{"formula": "ordered Ga2Se1.5Te1.5", "sg": "P2/m, monoclinic", "xc": "PBE+D3(BJ)", "density of states within about 0.2 eV of the Fermi level [states/eV per atom]": 0.349}
{"formula": "GeAs2S2Te2", "sg": "I-4m2, tetragonal", "xc": "optB86b-vdW", "density of states within about 0.2 eV of the Fermi level [states/eV per atom]": 0.363}
{"formula": "SiC (silicon carbide)", "sg": "P63/mmc, hexagonal", "xc": "DFT-r2SCAN", "density of states within about 0.2 eV of the Fermi level [states/eV per atom]": 0.074, "energy relative to the P63mc structure [meV/atom]": 860.6}
{"formula": "ZrRuC", "sg": "P-62m, hexagonal", "case": "(11-20) in-plane biaxial strain of -1.2%", "xc": "DFT-PBE", "density of states within about 0.2 eV of the Fermi level [states/eV per atom]": 0.516, "energy relative to the unstrained cell [meV/atom]": 5.551, "mean in-plane stress, positive in tension [GPa]": -5.471}
{"formula": "rock-salt yttrium arsenide", "xc": "MS2", "density of states within about 0.2 eV of the Fermi level [states/eV per atom]": 0.095}
{"formula": "BaCuSnO4", "sg": "I4mm, tetragonal", "xc": "PBE+D3", "remark": "doubtful", "density of states within about 0.2 eV of the Fermi level [states/eV per atom]": 0.147}
{"formula": "Ag2Ga3", "sg": "P-3m1, trigonal", "case": "cell parameters taken from Ni2Ga3", "xc": "DFT-PBE", "remark": "doubtful", "density of states within about 0.2 eV of the Fermi level [states/eV per atom]": 0.324}
{"formula": "LuPb2AsSe6", "sg": "P4/mmm, tetragonal", "xc": "revTPSS", "density of states within about 0.2 eV of the Fermi level [states/eV per atom]": 0.676}
{"formula": "Na6ZnSn2", "sg": "C2/m", "xc": "DFT-PBEsol", "density of states within about 0.2 eV of the Fermi level [states/eV per atom]": 0.111}
{"formula": "PtPdGeSi", "sg": "Pm", "xc": "rev-vdW-DF2", "density of states within about 0.2 eV of the Fermi level [states/eV per atom]": 0.246}
{"formula": "Li2AuSb", "sg": "F-43m, cubic", "case": "under uniaxial strain of +2.4% in the [111] direction", "xc": "DFT-PBE", "density of states within about 0.2 eV of the Fermi level [states/eV per atom]": 0.088}
{"formula": "TiSSe", "sg": "P3m1, trigonal", "xc": "DFT (LDA)", "density of states within about 0.2 eV of the Fermi level [states/eV per atom]": 0.270, "mean Fermi velocity [10⁵ m/s]": 3.721}
{"formula": "infinite-layer CaCuO2", "xc": "DFT-PBEsol", "density of states within about 0.2 eV of the Fermi level [states/eV per atom]": 0.177, "mean Fermi velocity [10⁵ m/s]": 6.650, "shear modulus (Hill average) [GPa]": 71.32, "Young's modulus (Hill average) [GPa]": 181.9, "elastic constant C11 [GPa]": 330.1, "elastic constant C12 [GPa]": 158.6}
{"formula": "ThTc2Si2", "sg": "I4/mmm, tetragonal", "case": "(001) in-plane biaxial strain of -1.6%", "xc": "DFT-PBEsol", "density of states within about 0.2 eV of the Fermi level [states/eV per atom]": 0.965, "energy relative to the unstrained cell [meV/atom]": 4.043, "mean in-plane stress, positive in tension [GPa]": -2.652}
{"formula": "Ta3V3GaGe", "sg": "R3, rhombohedral", "xc": "DFT-PBE", "density of states within about 0.2 eV of the Fermi level [states/eV per atom]": 1.493}
{"formula": "Cu2O", "sg": "Fm-3m", "xc": "DFT-r2SCAN", "density of states within about 0.2 eV of the Fermi level [states/eV per atom]": 0.774, "mean Fermi velocity [10⁵ m/s]": 1.260}
{"formula": "TiVMoN3", "sg": "P3m1, trigonal", "case": "at a pressure of 1.5 GPa", "xc": "DFT-PBE", "density of states within about 0.2 eV of the Fermi level [states/eV per atom]": 0.531}
{"formula": "AuAg3In3Ga", "sg": "Amm2, orthorhombic", "case": "(010) in-plane biaxial strain of -1%", "xc": "PW91", "density of states within about 0.2 eV of the Fermi level [states/eV per atom]": 0.325}
{"formula": "Zn2InN", "sg": "Cmcm, orthorhombic", "xc": "DFT-PBE", "density of states within about 0.2 eV of the Fermi level [states/eV per atom]": 0.234}
{"formula": "HfZrTiN3", "sg": "P3m1, trigonal", "xc": "DFT (LDA)", "density of states within about 0.2 eV of the Fermi level [states/eV per atom]": 0.353}
{"formula": "Ti2P2As3I3", "sg": "Cm, monoclinic", "xc": "PBE+D3(BJ)", "density of states within about 0.2 eV of the Fermi level [states/eV per atom]": 0.414}
{"formula": "RuCo3Ni2", "sg": "Pmmm, orthorhombic", "xc": "DFT-PBEsol", "density of states within about 0.2 eV of the Fermi level [states/eV per atom]": 1.256, "spin polarisation near the Fermi level [%]": -34.11, "largest spin moment on one atom [μB]": 1.754}
{"formula": "IrPt", "sg": "Pm-3m, cubic", "case": "cell parameters taken from CoPt", "xc": "DFT-PBE", "density of states within about 0.2 eV of the Fermi level [states/eV per atom]": 1.351, "mean Fermi velocity [10⁵ m/s]": 3.895}
{"formula": "NiAs-type nickel(II) telluride", "sg": "P63/mmc, hexagonal", "xc": "DFT-r2SCAN", "density of states within about 0.2 eV of the Fermi level [states/eV per atom]": 0.584}